First-principles data

Q: What does r2SCAN+rVV10 give for the polar Pca2₁ phase of Hf₀.₂₅Zr₀.₇₅O₂ with 6.25 cat.% Al and compensating vacancies on 1.56% of O sites (cell and ions relaxed to zero stress, single Zr₂₃Hf₇Al₂O₆₃ SQS cell, single-domain state, 1 along the long axis, 3 along P measured from the fluorite phase) (remark: not checked against measurements)?
A: The piezoelectric stress constant e31 is -1.49 C/m2, the piezoelectric stress constant e32 is -1.81 C/m2, the piezoelectric stress constant e15 is -0.21 C/m2 and the piezoelectric stress constant e24 is 1.01 C/m2.